Al (Si site) at the Si-term. NiSi₂(111)/Si-term. 3C-SiC(111) coincidence interface, area per solute 1.13 nm², supercell with 9:13 surface cells, rotation angle 13.9°, in-plane strains in SiC of 2.9% and 2.9% / DFT-r2SCAN (remark: not checked against measurements; an idealized interface, with no sites tried inside the SiC; the conductor would break within itself first) / E_seg^FS, substitutional solute from bulk NiSi₂ to the NiSi₂ fracture surface (negative = bound): 0.06 eV
a regular Ge-Ge bond near the interface of GeO2 on Ge(001) (model 2), 0.0 Å into the Ge from interface 1, total charge 0, reaction: Ge-Ge + HF → Ge-F + H-Ge / RPBE + transition-state theory with a kT/h prefactor (remark: one path at one site in one model; may include a change elsewhere in the stack; the products have a lower arrangement; not checked against measurements) / log10(k_rev/s⁻¹) with zero-point energy correction at 125 °C: 0.9 / log10(k_rev/s⁻¹) with zero-point energy correction at 400 °C: 6.0
4H polytype of SiC (P6₃mc) in which thallium occupies 1.56% of the carbon sites (7.6×10²⁰ dopants per cm³), r2SCAN cell dimensions of the dopant-free crystal, periodic neutral dopants, h site 4-fold coordinated by Si, local point group 3m, spin-orbit effects excluded / TASK on r2SCAN geometries (remark: not checked against measurements; another form is close in energy, and other methods may prefer it) / computed lowest minority-spin in-gap impurity band centre, E − E_VBM: 1.43 eV / computed bottom of the lowest in-gap impurity band (minority spin) above the VBM: 1.38 eV / computed E_top − E_VBM of the lowest minority-spin in-gap impurity band: 1.46 eV / occupied fraction of the lowest minority-spin defect band inside the band gap: 100 % / share on Tl of the lowest minority-spin impurity band in the gap: 31 % / percentage of the lowest-energy minority-spin dopant-induced gap band residing on atoms next to thallium: 25 %
the gas-phase dissociative ionization e⁻ + Me2S → SMe⁺ (rearranged) + CH3 + 2 e⁻, parent molecule: dimethyl sulfide / B2GP-PLYP-D3(BJ)//ωB97X-D3(BJ) (remark: not checked against measurements) / Eth (thermochemical, 0 K): 10.89 eV
clean monoclinic HfO₂(1̄11) surface, band of the Si-O stretch of O bonded to two Hf and Si (mixed with the skeletal bend at Si bonded to three C and O; one mode per cell) at the reacting site after the step SiMe3Cl → SiMe3* + Cl*, supercell cross-section 1.3 nm² / rev-vdW-DF2 (remark: such values missed their lab check in r2SCAN+rVV10; the product may have lower forms) / harmonic frequency: 847 cm-1
alpha-quartz GeO₂ (space group P3₁21), fluorine incorporated on the oxygen sublattice next to fluorine incorporated on the oxygen sublattice, charge -1, spin 1/2, about C1 symmetry, nucleus: O with 2 Ge at 1.72 to 1.82 Å, 4.06 Å from the atom with the most spin / DD-PBE0 on HSE06 geometries (remark: this charge is never the stable one) / ¹⁷O isotropic hyperfine coupling constant: -50.5 MHz / ¹⁷O anisotropic HFCC A_aniso (A∥ = A_iso + 2A_aniso): -12.1 MHz / eQV_zz/h at the ¹⁷O nucleus: -6.58 MHz / net unpaired spin inside the atomic Voronoi polyhedron: 0.071 electrons
amorphous InGaO_x (In/Ga = 1/2), Ga atom (bonded to 5 O; to 6 O without the defect; 1.83 Å from the defect) at an O vacancy (charge +2; the missing O was bonded to 3 Ga; nearest metals Ga at 1.8 Å, Ga at 2.1 Å, Ga at 2.8 Å, In at 3.1 Å and Ga at 3.5 Å) / LAK on r2SCAN geometries (remark: such values missed their lab check; a learned potential made the glass) / C_Q (e²qQ/h) of ⁷¹Ga: -16.4 MHz
MoI₃ + SiCl₃I abstraction channel of the gas-phase MoI₄ + SiCl₃ reaction / ωB97X-D3(BJ) / Hirshfeld partial charge on the Mo atom of the first product: 0.35 e / new Si–I bond length in the second product: 2.39 Å / BO_Mayer(Si–I) of the new bond in product 2: 1.24 / Hirshfeld atomic charge of Si in the second reaction product: 0.29 e
the reaction HF* → F* + H* on Al-terminated D023-ZrAl3(110) / optB88-vdW//rev-vdW-DF2 (remark: the same calculation in rev-vdW-DF2 missed its lab check) / intrinsic activation energy of the surface step, from the adsorbed reactant: 0.08 eV / ETS relative to the gas-phase reactant: -0.20 eV
reaction SiH₂Cl₂* → SiH₂Cl* + Cl* on Si-terminated TaSi₂(101̄2) precovered with 7.9 CH₃O per nm², cell cross-section 1.53 nm^2 / harmonic transition-state theory on RPBE//rev-vdW-DF2 (remark: the surface itself rearranges; the layer rearranges into a lower form than its reference; an adsorbed state may be short-lived; it may split as it lands; the layer has a lower arrangement that the search missed; the saddle has no imaginary mode on a rigid slab; counts from the reactant's rearranged layer; the top may be too high, as its layer is in a higher form than the reactant's; the search may have missed a lower arrangement of the layer; may include a further rebuilding of the surface; a lower path, on which other bonds change too, may exist; the barrier may be too low, as DFT didn't follow the whole path; the reactant is unbound in this method, so this means little) / decadic logarithm of the forward rate coefficient in s⁻¹ at 200 °C: -12.8 / decadic logarithm of the forward rate coefficient in s⁻¹ at 300 °C: -8.8 / decadic logarithm of the forward rate coefficient in s⁻¹ at 400 °C: -5.9
Nb₂N (space group P3̄1m), one C atom captured by the N monovacancy, energetically most favorable N site, C adjacent to 6 Nb / DFT-r2SCAN / Bader charge on C: -1.87 e / C Bader volume: 10.8 Å3
Lu-substituted Pbca Hf₀.₅Zr₀.₅O₂ (antipolar orthorhombic), Lu/(all cations) = 6.25%, compensating O vacancy site fraction = 1.56%, in-plane lattice fixed to the polar phase's (001) plane at -2% biaxial strain, most stable orientation of this phase, one Hf₁₅Zr₁₅Lu₂O₆₃ special quasirandom structure / HSE06 on r2SCAN+rVV10 geometries (remark: not checked against measurements) / energy relative to the polar o-phase (Pca2_1) film: -42.7 meV per formula unit
the product complex of the gas-phase ligand exchange Ru(acac)3 + BH3 → RuH(acac)2 + BH2OC(CH3)(CHC(CH3)(O)), doublet; acac: acetylacetonate / PW6B95-D3(BJ)//ωB97X-D3(BJ) (remark: not checked against measurements) / ΔH(298 K) relative to separated reactants: -129.6 kJ mol⁻¹
bare Pt(111), ordered monolayer of the alkyne C12H5F17 (R-C≡CH → RCC* + ½ H2, R = 1H,1H,2H,2H-perfluorodecyl) / r2SCAN+rVV10 on rev-vdW-DF2 geometries (remark: not checked against measurements; a small difference, which magnifies errors) / grafting energy per additional molecule between grafting densities of 2.50 and 3.00 nm⁻² (negative = favourable): -2.9 eV / grafting energy per additional molecule between grafting densities of 3.00 and 3.75 nm⁻² (negative = favourable): -0.4 eV
wurtzite GaN (space group P6₃mc), iron incorporated on the gallium sublattice next to hydrogen at an interstitial site, lowest-energy configuration for each charge state / DFT-HSE06 (remark: not checked against measurements) / CTL (+1/0) referenced to the valence band edge, cell volume changed hydrostatically by -1.5%: 1.405 eV / CTL (+1/0) referenced to the valence band edge, cell volume changed hydrostatically by +1.5%: 1.386 eV / Fermi level above EV at which the stable charge state changes between +1 and 0, with -2% biaxial strain in the (001) plane: 1.347 eV / Fermi level above EV at which the stable charge state changes between +1 and 0, with +2% biaxial strain in the (001) plane: 1.238 eV / ε(+1/0) − E_VBM for the lowest-energy orientation under [100] uniaxial stress at -1% strain: 1.331 eV / ε(+1/0) − E_VBM for the lowest-energy orientation under [100] uniaxial stress at +1% strain: 1.346 eV
a Ge vacancy near the interface of SiO2 on Si0.5Ge0.5(001) strained to Si, 3.3 Å into the Si0.5Ge0.5 from interface 2, at a site bonded to 2 Ge + 2 Si / HISS (remark: one site in one model; not converged with the cell's size; the same calculation in HSE06 missed its lab check) / Et − Ev (+1/0), Si₀.₅Ge₀.₅: 0.14 eV
Rh at the Σ7 [1̄11] symmetric tilt boundary with a (321) boundary plane in bcc Mo, 1 solute atom per 0.93 nm² / DFT-PBEsol (remark: the same calculation in r2SCAN missed its lab check) / impurity segregation energy from substitutional solution in bulk molybdenum, energetically most favourable site (negative if bound): -1.16 eV
amorphous In-Ga oxide (In:Ga = 1:5), O atom (bonded to 1 In and 2 Ga; 2.79 Å from the defect) at an O vacancy (charge +2; the missing O was bonded to 3 Ga; nearest metals Ga at 2.2 Å, Ga at 2.6 Å, Ga at 2.9 Å, Ga at 3.1 Å and Ga at 3.1 Å) / LAK on r2SCAN geometries (remark: such values missed their lab check; a learned potential made the glass) / nuclear quadrupole coupling constant C_Q of ¹⁷O: 5.39 MHz
bond cleavage in HCOOH* yielding COOH* and H* on the (101̄5) facet of Ru after preadsorption of 1.8 C5H4Et per nm², cell cross-section 1.69 nm^2 / r2SCAN+rVV10//rev-vdW-DF2 (remark: the same calculation in rev-vdW-DF2 missed its lab check on clean surfaces' barriers; an adsorbed state may be short-lived; the saddle is mainly another motion than the bond's breaking) / intrinsic activation energy of the surface step, from the adsorbed reactant: 0.16 eV
the aqueous cleavage of the Si-O bond of Si(OH)3-OTi(OH)3 (a cluster model of a silicate of Ti) by HF, 3 further explicit waters, etchant at 1 mol/L, associative path / ωB97M-V/SMD//B3LYP-D4 (remark: this method missed its lab check; includes the metal's uptake of water; the metal may hold too few waters; forms with a further bridge, which can be much lower, were left out) / electronic energy of the reactant complex relative to the isolated reactants: -88.7 kJ mol⁻¹ / electronic energy ΔE of the first TS (formation of the silicon-fluorine bond) with the isolated reactants as zero: -54.6 kJ mol⁻¹ / electronic energy of INT (adduct) relative to infinitely separated reactants: -85.9 kJ mol⁻¹ / electronic energy of the second transition state (Si–O bond breaking) with respect to the isolated reactants: -48.9 kJ mol⁻¹
amorphous GaZnO_x (Ga/Zn = 2/1), Ga atom (neighbours O at 1.88, 1.89, 1.90, 1.99 and 2.12 Å; nearest metal Ga at 2.88 Å; 6.07 Å from the defect) at an O vacancy holding one H (charge 0; as H on metal; the missing O was bonded to 2 Ga and 2 Zn; nearest metals Zn at 1.9 Å, Ga at 2.0 Å, Zn at 2.4 Å, Ga at 2.4 Å and Zn at 3.4 Å) / LAK on r2SCAN geometries (remark: not checked against measurements; a learned potential made the glass; it may ionize in a larger cell; the isotropic part lacks core polarization; this form is never the stable one in HSE06) / isotropic component of the ⁶⁹Ga hyperfine coupling tensor: 133 MHz / smallest-magnitude principal value of the ⁶⁹Ga hyperfine tensor: 130 MHz / principal ⁶⁹Ga HFCC (middle in magnitude): 130 MHz / ⁶⁹Ga hyperfine principal value (largest in magnitude): 140 MHz
reaction SiF₃-OHf(OH)₃ + HF + H₃O⁺ (aqueous Si–O cleavage, Hf silicate cluster model), 3 additional explicit water molecules, 1 M preassociated etchant, associative pathway / r2SCAN-D4/SMD//B3LYP-D4 (remark: this method missed its lab check; includes the metal's uptake of water; the metal may hold too few waters; forms with a further bridge, which can be much lower, were left out) / ΔGRC relative to isolated reactants (T = 25 °C): -71.3 kJ mol⁻¹ / ΔG of TS1 for Si-F bond formation at 25 °C with respect to the separate reactants: -48.7 kJ mol⁻¹ / free energy of intermediate 1 (adduct) at 25 °C with respect to the separated reactants: -80.6 kJ mol⁻¹ / ΔG(separated reactants → TS2) at 25 °C with 2 H transfers in TS2: -52.8 kJ mol⁻¹ / Gibbs energy ΔG of the 2nd intermediate (addition complex) relative to the infinitely separated reactants at 25 °C: -58.5 kJ mol⁻¹ / ΔG(isolated reactants → TS3) at 25 °C with the Si-O bond forming in TS3: -46.6 kJ mol⁻¹
the reaction CH3O* → CH3* + O* on Si-terminated HfSi(210) (axes b < c < a) / optB88-vdW//rev-vdW-DF2 (remark: the same calculation in rev-vdW-DF2 missed its lab check; a structure isn't fully relaxed) / intrinsic activation energy of the surface step, from the adsorbed reactant: 1.32 eV
amorphous multicomponent oxide with In, Ga and Zn cations in a mole ratio of 2:3:1, In atom (bonded to 6 O at 2.14 to 2.23 Å), undefected host, quenched structure no. 6 / HSE06 on r2SCAN geometries (remark: such values missed their lab check, which had only other elements; a learned potential made the glass) / ¹¹⁵In nuclear quadrupole coupling constant (C_Q): -163 MHz
monoclinic ZrO₂, chlorine incorporated on the oxygen sublattice, q = +3, 3-fold coordinated O site, host O–Zr bond lengths 2.05–2.16 Å / DFT-r2SCAN (remark: such values missed their lab check; metastable, as the same atoms form a lower defect) / initial-state O 1s BE shift vs. pristine bulk (one atom, 3.0 Å from defect center): 0.47 eV / initial-state O 1s BE shift vs. pristine bulk (one atom, 3.2 Å from defect center): 0.40 eV / O 1s binding energy shift from the defect-free crystal in the initial-state approximation, for one atom 3.4 Å from the defect centre (lower value of 2 site types at this distance): 0.41 eV / initial-state ΔEB(O 1s) w.r.t. perfect crystal (one atom at r = 3.4 Å from defect center, higher-valued of 2 site types at this r): 0.76 eV / initial-state O 1s BE shift vs. pristine bulk (one atom, 3.5 Å from defect center): 0.51 eV / initial-state O 1s BE shift vs. pristine bulk (one atom, 4.2 Å from defect center): 0.89 eV
periclase (MgO), boron incorporated on the magnesium sublattice next to boron incorporated on the magnesium sublattice, charge +2, Ci symmetry, local vibrational mode: the 3rd highest of 8, shared by the defect's B and B / DFT-r2SCAN (remark: its lab check passed, but had no case like this) / harmonic vibrational frequency: 1117 cm-1 / harmonic LVM frequency with the defect's B pair as ¹⁰B–¹⁰B instead of ¹¹B–¹¹B: 1157 cm-1
(111) face of bare iridium, ordered monolayer of the alcohol C10H5F17O (R-OH → RO* + ½ H2, R = 1H,1H,2H,2H-perfluorodecyl) / rev-vdW-DF2 (remark: not checked against measurements; a thicker slab probably binds a little more strongly; a small difference, which magnifies errors) / grafting energy per additional molecule between grafting densities of 2.24 and 2.62 nm⁻² (negative = favourable): -0.6 eV / grafting energy per additional molecule between grafting densities of 2.62 and 3.14 nm⁻² (negative = favourable): -0.9 eV
amorphous In-Zn oxide (In:Zn = 1:1), In atom (bonded to 6 O; 2.65 Å from the defect) at interstitial H (charge +1; as a hydroxyl; nearest metals Zn at 2.5 Å, In at 2.6 Å, In at 2.6 Å, In at 2.7 Å and In at 3.1 Å) / DFT-r2SCAN (remark: not checked against measurements; a learned potential made the glass; includes a lasting rearrangement of the glass; without the cell's charged background, about 0.2 eV higher per unit of positive charge; with the core hole its sign may differ) / In 1s binding energy shift without final-state effects, relative to the In average in the defect-free film: -0.03 eV / initial-state In 1s core-level binding energy shift relative to the same atom in the defect-free structure: 0.10 eV
HfZrO₄ (space group Pc), cobalt incorporated on the hafnium sublattice, polar orthorhombic phase, Hf and Zr in alternate (001) planes, charge +1, spin 1, about C1 symmetry, nucleus: O with 2 Hf at 2.01 to 2.23 Å and 1 Zr at 2.16 Å, 4.01 Å from the atom with the most spin / r2SCAN on HSE06 geometries (remark: a lower, rearranged state exists; the ground state is unsure) / eQV_zz/h at the ¹⁷O nucleus: 1.58 MHz / net unpaired spin inside the atomic Voronoi polyhedron: 0.050 electrons
zinc-blende InP (space group F4̄3m), phosphorus on the indium site next to tin incorporated on the indium sublattice, charge +1, Cs symmetry, local vibrational mode: the 2nd highest of 11 / RPBE at r2SCAN's lattice / harmonic frequency calculated in the 64-atom host supercell with one k-point: 397 cm-1
amorphous InGaZnO₄ quenched at 3 K/ps, O atom (bonded to 1 In, 1 Ga and 1 Zn; 2.51 Å from the defect) at an O vacancy holding one H (charge -1; as H on metal; the missing O was bonded to 1 In, 1 Ga and 1 Zn; nearest metals Ga at 1.6 Å, In at 1.9 Å, Zn at 1.9 Å, Ga at 3.2 Å and In at 3.5 Å) / DFT-r2SCAN (remark: not checked against measurements; a learned potential made the glass; metals trap two of the electrons, and in HSE06 such forms are almost never as stable as charge +1; includes a lasting rearrangement of the glass; without the cell's charged background, about 0.2 eV higher per unit of positive charge; with the core hole its sign may differ) / O 1s binding energy shift without final-state effects, relative to the O average in the defect-free film: -0.16 eV / initial-state O 1s core-level binding energy shift relative to the same atom in the defect-free structure: 0.02 eV
adsorbate-free In₂O₃(111) in the bixbyite structure, O atom (in HO2; bonded to O, and to 2 In of the surface) of reacted H2O2 (split into HO2 (on In) and H (on O)), adsorbed at an areal density of 0.56/nm² / r2SCAN ΔSCF on r2SCAN+rVV10 geometries (remark: other products may be lower; less sure, as electrons probably drifted into a level that the hole pulls down) / O 1s core ionization energy (relative to the vacuum level of the surface with no adsorbate, calibrated using one experimental peak): 537.28 eV / ΔBE(O 1s) vs. the substrate peak: 2.34 eV / relaxation contribution to the O 1s chemical shift with respect to the substrate peak: 0.88 eV